DFT results

vertical LaOBr/MoxW1−xTe2 (x = 0.75) heterostructure of monolayers by r2SCAN+rVV10 with HSE06 band edges => conduction-band edge of LaOBr above that of Mo0.75W0.25Te2 1.28 eV
vertical In2Se3-tet/Sb2Te3 heterostructure of monolayers by r2SCAN+rVV10 with HSE06 band edges => conduction-band edge of In2Se3-tet above that of Sb2Te3 0.603 eV
vertical CdPSe3/SnS2 heterostructure of monolayers by r2SCAN+rVV10 with HSE06 band edges => conduction-band edge of CdPSe3 above that of SnS2 1.05 eV
vertical LaOCl/PtS2 heterostructure of monolayers by r2SCAN+rVV10 with HSE06 band edges => conduction-band edge of LaOCl above that of PtS2 2.12 eV
vertical MoTeSe/MoSe2 heterostructure of monolayers by r2SCAN+rVV10 with HSE06 band edges => conduction-band edge of MoTeSe above that of MoSe2 -0.333 eV
vertical ZrS2/MoxW1−xS2 (x = 0.5) heterostructure of monolayers by r2SCAN+rVV10 with HSE06 band edges => conduction-band edge of ZrS2 above that of Mo0.5W0.5S2 -0.940 eV
BiOBr on ZrSeS by r2SCAN+rVV10 with HSE06 band edges => conduction-band edge of BiOBr above that of ZrSeS 0.0478 eV
vertical SnO/BiITe heterostructure of monolayers by r2SCAN+rVV10 with HSE06 band edges => conduction-band edge of SnO above that of BiITe 2.42 eV
vertical PbO/PtTeS heterostructure of monolayers by r2SCAN+rVV10 with HSE06 band edges (remark: unreliable, as it has next to no gap) => conduction-band edge of PbO above that of PtTeS 2.57 eV
vertical BiITe/PtSSe heterostructure of monolayers by r2SCAN+rVV10 with HSE06 band edges => conduction-band edge of BiITe above that of PtSSe -0.760 eV
vertical PtTe2/HfS3 heterostructure of monolayers by r2SCAN+rVV10 with HSE06 band edges (remark: unreliable, as it has next to no gap) => conduction-band edge of PtTe2 above that of HfS3 0.589 eV
WS2 on Sb2Te3 by r2SCAN+rVV10 with HSE06 band edges => conduction-band edge of WS2 above that of Sb2Te3 0.677 eV